DFT results

## ordered Ir3Sn0.5Ge0.5 [I-42m]
r2SCAN results
calculated density: 18.55 g/cm3
avg. NN distance rNN: 2.551 angstrom
mean nearest-neighbour (NN) distance of germanium for a coordination number of 8: 2.582 angstrom
mean nearest-neighbour (NN) distance of tin for a coordination number of 8: 2.651 angstrom

## Al9Ni4Pt2 [R3]
r2SCAN results
calculated density: 6.675 g/cm3
avg. NN distance rNN: 2.443 angstrom
a-axis lattice constant: 7.080 angstrom
c: 14.92 angstrom
mean nearest-neighbour (NN) distance of nickel for a coordination number of 11: 2.578 angstrom
mean nearest-neighbour (NN) distance of platinum for a coordination number of 11: 2.619 angstrom

## V4Pd3 [P6/mmm]
r2SCAN results
calculated density: 8.649 g/cm3
avg. NN distance rNN: 2.433 angstrom
a-axis lattice constant: 5.018 angstrom
c: 4.605 angstrom
mean nearest-neighbour (NN) distance of palladium for a coordination number of 12: 2.683 angstrom

## Sc4Ni3Sn [C2/m]
r2SCAN results
calculated density: 5.706 g/cm3
avg. NN distance rNN: 2.704 angstrom
mean nearest-neighbour (NN) distance of tin for a coordination number of 14: 3.040 angstrom

## ordered OsSbTe0.75S0.25 [P1]
HSE06 results
calculated density: 10.89 g/cm3
avg. NN distance rNN: 2.549 angstrom
a-axis lattice constant: 6.443 angstrom
unit cell dimension b: 6.514 angstrom
c: 6.576 angstrom
mean nearest-neighbour (NN) distance of tellurium for a coordination number of 4: 2.637 angstrom

## Sc3Ag3Te4Se2 [C2/m]
r2SCAN results
calculated density: 6.240 g/cm3
avg. NN distance rNN: 2.838 angstrom
a-axis lattice constant: 7.101 angstrom
unit cell dimension b: 12.35 angstrom
c: 6.841 angstrom
β (conventional cell): 90.48 deg

## Zr2SeTe2S [Cm]
r2SCAN+D3(BJ) results
calculated density: 5.423 g/cm3
avg. NN distance rNN: 2.688 angstrom
a-axis lattice constant: 13.04 angstrom
unit cell dimension b: 7.712 angstrom
c: 9.218 angstrom
β (conventional cell): 133.5 deg

## Co6Ni5 [P-1]
PBEsol results
calculated density: 9.403 g/cm3
avg. NN distance rNN: 2.431 angstrom
a-axis lattice constant: 4.236 angstrom
unit cell dimension b: 5.484 angstrom
c: 5.496 angstrom
mean nearest-neighbour (NN) distance of cobalt for a coordination number of 12: 2.449 angstrom

## Mo4Co3Ir [Pmm2]
r2SCAN results
calculated density: 11.76 g/cm3
avg. NN distance rNN: 2.609 angstrom
mean nearest-neighbour (NN) distance of iridium for a coordination number of 12: 2.669 angstrom
mean nearest-neighbour (NN) distance of cobalt for a coordination number of 12: 2.651 angstrom

## ordered Zr2FePtSb1.5As0.5 [C2]
HSE06 results
calculated density: 9.364 g/cm3
avg. NN distance rNN: 2.594 angstrom
a-axis lattice constant: 13.60 angstrom
unit cell dimension b: 6.176 angstrom
c: 6.161 angstrom
β (conventional cell): 116.4 deg

## SnPbSe2 [Pmc21]
rev-vdW-DF2 results
calculated density: 7.171 g/cm3
avg. NN distance rNN: 2.804 angstrom
mean nearest-neighbour (NN) distance of tin for a coordination number of 3: 2.804 angstrom
mean nearest-neighbour (NN) distance of lead for a coordination number of 3: 2.947 angstrom

## Co2Ni2CuRu2 [Pm]
PBEsol results
calculated density: 10.31 g/cm3
avg. NN distance rNN: 2.468 angstrom
a-axis lattice constant: 4.434 angstrom
unit cell dimension b: 2.542 angstrom
c: 14.38 angstrom
β (conventional cell): 95.15 deg

## SnPb [I-4m2]
r2SCAN results
calculated density: 9.003 g/cm3
avg. NN distance rNN: 3.153 angstrom
mean nearest-neighbour (NN) distance of tin for a coordination number of 6: 3.181 angstrom
mean nearest-neighbour (NN) distance of lead for a coordination number of 6: 3.181 angstrom

## Li2IrI2Br4 [C2/m]
r2SCAN+D3(BJ) results
calculated density: 5.362 g/cm3
avg. NN distance rNN: 2.553 angstrom
a-axis lattice constant: 6.614 angstrom
unit cell dimension b: 11.80 angstrom
c: 6.187 angstrom
β (conventional cell): 90.84 deg

## ordered PbHgSe0.5S1.5 [P3m1]
HSE06 results
calculated density: 7.424 g/cm3
avg. NN distance rNN: 2.636 angstrom
a-axis lattice constant: 8.443 angstrom
c: 7.178 angstrom
mean nearest-neighbour (NN) distance of sulfur for a coordination number of 3: 2.657 angstrom
mean nearest-neighbour (NN) distance of selenium for a coordination number of 3: 2.753 angstrom

## In3GaAl2N3AsP2 [P1]
r2SCAN results
calculated density: 5.031 g/cm3
avg. NN distance rNN: 2.141 angstrom
a-axis lattice constant: 6.313 angstrom
unit cell dimension b: 6.330 angstrom
c: 7.141 angstrom
mean nearest-neighbour distance of Ga: 1.983 angstrom